Task: estimate the r2SCAN meta-GGA result for wurtzite AlN with 8.33% Ca and 8.33% Ti on the cation sublattice (Al₄₀Ca₄Ti₄N₄₈ SQS (one configuration), (0001) film strained biaxially by 0%, homogeneous +P to -P or reverse switching through the layered hexagonal structure) (remark: not checked against measurements).
Answer: polarization reversal barrier 373.2 meV per formula unit, ΔE between final and initial polarization states, E_final − E_initial, with dopants kept on their original sites 15.2 meV per formula unit and spontaneous polarisation along c, taken as half the switched charge 126.7 μC/cm2

Task: estimate the r2SCAN on HSE06 geometries result for In on Hf's site next to Sn on Hf's site in monoclinic HfO2 (P21/c) (charge 0, spin 1/2, about C1 symmetry, nucleus: O with 2 Hf at 2.14 to 2.22 Å and 1 In at 2.22 Å, with the most spin) (remark: a lower, rearranged state exists).
Answer: ¹⁷O quadrupolar coupling constant CQ -11.4 MHz and net spin within the atom's Voronoi cell 0.695 electrons

Task: estimate the HSE06 hybrid DFT result for a regular Si-O bond near the interface of HfO2 on Si(001) (0.1 Å into the Si from interface 2, the lower (001) face of Si against HfO2, total charge 0, reaction: Si-O + H2 → Si-H + H-O) (remark: one path at one site in one model; the products have a lower arrangement; not checked against measurements).
Answer: reverse activation energy 0.75 eV and reaction energy, ΔE 1.60 eV

Task: estimate the r2SCAN+rVV10 with HSE06 band edges result for Al on Bi's site in rhombohedral Bi2Se3 (R-3m) (in the growth that favours it most, with chemical potentials relative to the elements of -2.26 eV for Al and -0.88 eV for Bi) (remark: not checked against measurements).
Answer: energy of formation for net charge 0 with the electron chemical potential at the VBM 0.55 eV and E_form (EF at midgap) 0.55 eV

Task: estimate the r2SCAN on HSE06 geometries result for the Ga–Ga complex (GaAs–GaAs) in gallium(III) arsenide (charge +1, spin 1/2, about Cs symmetry, nucleus: Ga with 3 As at 2.44 to 2.46 Å and 1 Ga at 2.56 Å, 2.56 Å from the atom with the most spin, mean of 2 alike) (remark: the ground state is unsure; the isotropic part lacks core polarization; in a test radical the isotropic part was over 25% off the all-electron value).
Answer: Fermi contact term for ⁶⁹Ga 146 MHz and anisotropic part (A∥ − a_iso)/2 of the ⁶⁹Ga hyperfine interaction 41.6 MHz

Task: estimate the r2SCAN meta-GGA result for an O atom (bonded to 3 Ga at 1.84 to 1.95 Å) (the higher in coupling of 2 such) in gallium zinc oxide (amorphous, 2 Ga per 1 Zn) (pristine, quenched model 4) (remark: such values missed their lab check; a learned potential made the glass).
Answer: ¹⁷O quadrupolar coupling constant C_Q 6.18 MHz and quadrupolar asymmetry 0.28

Task: estimate the harmonic transition-state theory on optB88-vdW//rev-vdW-DF2 result for the reaction MoO2NBr* → MoO2Br* + N* on Mo/N-terminated β-Mo2N(001) (remark: the same calculation in rev-vdW-DF2 missed its lab check on barriers).
Answer: 200 °C forward rate constant, log10(k/s⁻¹) 3.7, 300 °C forward rate constant, log10(k/s⁻¹) 5.4, 400 °C forward rate constant, log10(k/s⁻¹) 6.5 and lg(k_rev/s⁻¹) at 300 °C, site-normalised, unit coverages 2.8

Task: estimate the LC-ωPBE-D3(BJ)/SMD//B3LYP-D4 result for aq. HO₂⁻ oxidation of Si(SiH₃)(OH)₂-SiH₃ (Si-Si bond, Si cluster model) (1 additional explicit water molecule(s), etchant 1 mol/L, stepwise oxidation) (remark: this method missed its lab check; rough, as its top isn't a saddle; with so few waters the barrier may be far off).
Answer: effective activation Gibbs energy at 25 °C (maximum rise above the lowest preceding minimum, reactants included) 38.7 kJ/mol and base-10 logarithm of the per-bond Eyring rate in s⁻¹ at 25 °C and an etchant concentration of 1 mol L⁻¹ 6.0

Q: What does HSE06 on r2SCAN geometries give for an Sr atom inserted into amorphous La₂O₃ (EF at midgap) (remark: not checked against measurements; a learned potential made the glass; this method may prefer other sites)?
A: The q of the most stable charge state is 2 e.

Task: estimate the ωB97M-V/SMD//B3LYP-D4 result for the aqueous cleavage of the Si-O bond of SiF3-OB(OH)3⁻ (a cluster model of borosilicate glass) by HF with H3O⁺ (with 3 extra water molecules treated explicitly, 1 mol L⁻¹ preassembled etchant, via an associative pathway) (remark: this method missed its lab check).
Answer: free energy of intermediate 2 (an adduct) with respect to the isolated reactants at 25 °C -36.4 kJ/mol

Q: What does RPBE on r2SCAN geometries give for Nb dissolved in orthorhombic iridium monosilicide (Pnma) (chemical-potential range limited by precipitation of the pure elements or by vacancies forming spontaneously, without other compounds as competing phases) (remark: the same calculation in r2SCAN missed its lab check; this route is in doubt)?
A: The Q (V_Ir mechanism, equilibrium, Ir-rich, from the most stable site) is 5.04 eV and the equilibrium activation energy Q for diffusion via Ir vacancies in the Si-rich limit, measured from its lowest-energy site is 2.97 eV.

Task: estimate the r2SCAN+rVV10//rev-vdW-DF2 result for the reaction Si3H8* → SiH3SiH2SiH2* + H* on Si-terminated CoSi2(111) precovered with 2.7 Me-amd per nm² (1.49 nm² cell, Me-amd: N,N'-dimethylacetamidinate) (remark: the same calculation in rev-vdW-DF2 missed its lab check on clean surfaces' barriers; the layer rearranges into a lower form than its reference; the layer has a lower arrangement that the search missed).
Answer: ETS − E(separately adsorbed products) 1.57 eV

Q: What does optB88-vdW//rev-vdW-DF2 give for the reaction SiI3OCH3* → SiI2OCH3* + I* on Si-terminated NbSi2(10-12) precovered with 11.7 O per nm² (1.53 nm² cell) (remark: the same calculation in rev-vdW-DF2 missed its lab check on clean surfaces' barriers; the surface itself rearranges; the layer rearranges into a lower form than its reference; the layer rearranges into a higher form than its reference, and a lower one may exist; the layer has a lower arrangement that the search missed; may include a further rebuilding of the surface)?
A: The ETS − E(separately adsorbed products) is 1.72 eV.

Q: What does B3LYP-D4/C-PCM with no outer waters give for [MoO(C₂H₄NO₂)(OH)₂(H₂O)]⁰(aq) (distorted octahedral, doublet, ligand bound by 1 amine N and 1 carboxyl O; ligand, in any protonation state: glycinate)?
A: The Mo–O_carboxyl bond distance is 2.085 Å, the bond distance between the molybdenum centre and the ligand's amine N atom is 2.377 Å, the Mo–oxo bond length is 1.698 Å, the shortest molybdenum–hydroxide bond length is 1.926 Å, the longest Mo–OH bond length is 1.931 Å and the Mo–O(water) bond distance is 2.220 Å.

Q: What does r2SCAN meta-GGA give for the B–Fe complex (BGa–FeGa) in gallium(III) nitride (charge 0, C1 symmetry, local vibrational mode: the 2nd highest of 7) (remark: may lie within the host's longitudinal optical band)?
A: The kinetic energy distribution (KED) fraction for the B atom in the defect is 0.35, the squared amplitude of the normalised mass-weighted eigenvector on one N atom at a distance of 1.66 Å from the defect B is 0.13, the squared amplitude of the normalised mass-weighted eigenvector on one N atom at a distance of 1.65 Å from the defect B is 0.11, the squared amplitude of the normalised mass-weighted eigenvector on one N atom at a distance of 1.68 Å from the defect B is 0.08, the squared amplitude of the normalised mass-weighted eigenvector on one N atom at a distance of 1.67 Å from the defect B is 0.03 and the angle between the c axis and the displacement of the defect B atom is 48 degrees.

Q: What does optB88-vdW//rev-vdW-DF2 give for Mo(CH2CHCH2)Cp(CO)2 adsorbed on Mo(110) precovered with 9.1 CO per nm² (surface cell area 1.75 nm²) (remark: the same calculation in rev-vdW-DF2 missed its lab check on clean surfaces; it may split as it lands)?
A: The change in E_ads with respect to the pristine surface (positive = less strongly bound) is 2.09 eV.